Crystal & Space group & System & Method & Remark & Result \\
\hline
magnesium germanide & P4/nmm & - & r2SCAN meta-GGA & - & average DOS within approximately ±0.2 eV of the Fermi level 0.245 states/eV per atom; Drude plasma energy ħω_p averaged over directions 4.046 eV; Drude ħω_p (ab-plane component) 4.511 eV; c-axis Drude plasma frequency 2.900 eV; direction-averaged ρλ 21.95 10⁻¹⁶ Ω m²; resistivity–mean free path product in the basal plane 18.01 10⁻¹⁶ Ω m² \\
MgPd$_5$As & P4/mmm & - & r2SCAN+D3(BJ) & - & average DOS within approximately ±0.2 eV of the Fermi level 0.311 states/eV per atom \\
CaCu$_2$Sn & R-3m & - & r2SCAN meta-GGA & - & average DOS within approximately ±0.2 eV of the Fermi level 0.242 states/eV per atom; Drude plasma energy ħω_p averaged over directions 4.642 eV; Drude ħω_p (ab-plane component) 5.305 eV; c-axis Drude plasma frequency 2.891 eV; direction-averaged ρλ 20.01 10⁻¹⁶ Ω m²; resistivity–mean free path product in the basal plane 16.10 10⁻¹⁶ Ω m² \\
Zr$_3$Ag$_2$PdAl$_3$ & P-62m & on the lattice of Zr3Rh2PdAl3 & HSEsol & - & average DOS within approximately ±0.2 eV of the Fermi level 0.347 states/eV per atom \\
VTa$_2$NbC$_4$ & Cmmm & - & optPBE-vdW & - & average DOS within approximately ±0.2 eV of the Fermi level 0.403 states/eV per atom \\
MnFe$_2$In & Fm-3m & - & HSE03 & - & average DOS within approximately ±0.2 eV of the Fermi level 0.478 states/eV per atom; spin polarization near the Fermi level -25.21 %; maximum site-projected spin moment 4.077 Bohr magnetons \\
YNi$_3$Mn$_2$ & P6/mmm & - & DFT (PBEsol) & - & average DOS within approximately ±0.2 eV of the Fermi level 0.848 states/eV per atom; spin polarization near the Fermi level -12.82 %; Hill-averaged shear modulus G$_H$ 74.71 GPa; VRH Young's modulus 186.6 GPa; C$_{11}$ 210.6 GPa; C$_{12}$ 56.68 GPa \\
MgZrCd & P4/nmm & - & r2SCAN-L & - & average DOS within approximately ±0.2 eV of the Fermi level 0.588 states/eV per atom \\
W4Cu & I4/m & - & r2SCAN+SOC & doubtful: the average over energy may be far from the value at the Fermi level itself, and can even change the other way & average DOS within approximately ±0.2 eV of the Fermi level 0.639 states/eV per atom \\
AlHfIr$_2$ & Fm-3m & on the lattice of MgHfIr2 & DFT (PBEsol) & - & average DOS within approximately ±0.2 eV of the Fermi level 0.905 states/eV per atom; average band velocity magnitude at E$_F$ 3.070 10⁵ m/s; Drude plasma energy ħω_p averaged over directions 4.727 eV; direction-averaged ρλ 8.268 10⁻¹⁶ Ω m² \\
Y$_3$AlO & Pm-3m & - & DFT (PBEsol) & - & average DOS within approximately ±0.2 eV of the Fermi level 0.554 states/eV per atom; Hill-averaged shear modulus G$_H$ 56.13 GPa; VRH Young's modulus 139.8 GPa; C$_{11}$ 169.7 GPa; C$_{12}$ 52.46 GPa; C$_{44}$ 54.53 GPa \\
HfGe & Fm-3m & - & HSE12s & - & average DOS within approximately ±0.2 eV of the Fermi level 0.196 states/eV per atom; average band velocity magnitude at E$_F$ 6.539 10⁵ m/s \\
Ta2Se3 & P21/m & - & DFT (PBEsol) & - & average DOS within approximately ±0.2 eV of the Fermi level 0.379 states/eV per atom \\
CdCo$_3$O$_4$ & P-4m2 & - & MS1 & not the ground state & average DOS within approximately ±0.2 eV of the Fermi level 0.081 states/eV per atom; spin polarization near the Fermi level 89.65 %; maximum site-projected spin moment 2.659 Bohr magnetons \\
HfZrTi$_2$N$_4$ & Pmmm & - & MS1 & - & average DOS within approximately ±0.2 eV of the Fermi level 0.397 states/eV per atom \\
MgPt2In & I4/mmm & - & HSE06 hybrid DFT & - & average DOS within approximately ±0.2 eV of the Fermi level 0.194 states/eV per atom; average band velocity magnitude at E$_F$ 12.56 10⁵ m/s \\
Hf4FeNi & P4/mmm & - & HSE12 & - & average DOS within approximately ±0.2 eV of the Fermi level 0.675 states/eV per atom \\
LaPdPb & P63mc & - & r2SCAN meta-GGA & - & average DOS within approximately ±0.2 eV of the Fermi level 0.578 states/eV per atom \\
HfAsN & P4/nmm & - & WC & - & average DOS within approximately ±0.2 eV of the Fermi level 0.134 states/eV per atom \\
La$_2$InGe & P4/mmm & - & HSE06 hybrid DFT & - & average DOS within approximately ±0.2 eV of the Fermi level 0.496 states/eV per atom; average band velocity magnitude at E$_F$ 5.196 10⁵ m/s \\
CrGa$_2$S$_4$ & P-3m1 & +1.5% biaxial strain in the (0001) plane & DFT-LDA & - & average DOS within approximately ±0.2 eV of the Fermi level 0.595 states/eV per atom; spin polarization near the Fermi level 53.84 %; maximum site-projected spin moment 2.954 Bohr magnetons \\
ZrTi$_2$B$_2$ & I4/mmm & - & LDA+SOC & - & average DOS within approximately ±0.2 eV of the Fermi level 0.804 states/eV per atom \\
B$_4$AlSb$_3$As$_2$ & Imm2 & +0.75% uniaxial strain along [001] & HSE06 hybrid DFT & - & average DOS within approximately ±0.2 eV of the Fermi level 0.035 states/eV per atom; energy relative to the unstrained structure 0.402 meV per atom; σ$_{uniaxial}$ (tensile > 0) 1.066 GPa \\
Fe2PtPd & P4/mmm & - & HSE06 hybrid DFT & - & average DOS within approximately ±0.2 eV of the Fermi level 0.393 states/eV per atom; spin polarization near the Fermi level -58.99 %; Hill-averaged shear modulus G$_H$ 72.52 GPa; VRH Young's modulus 189.8 GPa; C$_{11}$ 221.2 GPa; C$_{12}$ 136.1 GPa \\